Computed values

Within HSE06 hybrid DFT, the Ga-H pair (Ga<sub>Al</sub>–H<sub>i</sub>) in wurtzite aluminium nitride (charge 0, spin 1/2, about Cs symmetry, nucleus: Al with 4 N at 1.88 to 1.90 Å, 3.97 Å from the atom with the most spin) (remark: this charge is never the stable one) is found to have an aluminum-27 nuclear quadrupole coupling eQV_zz/h of 1.81 MHz, a nuclear quadrupole coupling asymmetry η of 0.23, a Voronoi atomic spin population ρ of 0.011 electrons, a local s-channel spin population (PAW-sphere projection) of 0.003 electrons, a local p-channel spin population (PAW-sphere projection) of 0.006 electrons and an atomic d spin population ρ<sub>d</sub> (PAW sphere) of 0.002 electrons. The Mg-Mg pair (MgAl–MgAl) in θ-aluminium oxide (charge +1, spin 3/2, on the Al site with 4 O at a mean 1.77 Å and the Al site with 6 O at a mean 1.93 Å, about C1 symmetry, nucleus: Al with 6 O at 1.88 to 1.93 Å, 1.88 Å from the atom with the most spin) was studied in PBEsol on HSE06 geometries, where its aluminum-27 nuclear quadrupole coupling eQV_zz/h equals 2.44 MHz and its Voronoi atomic spin population ρ equals -0.005 electrons. Al on C's site next to N on C's site in C in Fd-3m (charge -1, spin 1/2, about Cs symmetry, nucleus: Al with 1 N at 1.71 Å and 3 C at 1.78 to 1.80 Å, part of the defect, 2.64 Å from the atom with the most spin) was studied in DD-PBE0 on HSE06 geometries, where its aluminum-27 nuclear quadrupole coupling eQV_zz/h equals 8.88 MHz and its Voronoi atomic spin population ρ equals 0.002 electrons. Al on Ge's site next to N on O's site in α-quartz GeO2 in P3121 (charge +1, spin 1/2, about C1 symmetry, nucleus: Al with 3 O at 1.68 to 1.89 Å and 1 N at 1.94 Å, part of the defect, 1.94 Å from the atom with the most spin) was studied in HSE06 hybrid DFT, where its aluminum-27 nuclear quadrupole coupling eQV_zz/h equals -18.8 MHz, its nuclear quadrupole coupling asymmetry η equals 0.58, its Voronoi atomic spin population ρ equals -0.001 electrons, its local s-channel spin population (PAW-sphere projection) equals -0.002 electrons, its local p-channel spin population (PAW-sphere projection) equals -0.002 electrons and its atomic d spin population ρ<sub>d</sub> (PAW sphere) equals 0.001 electrons.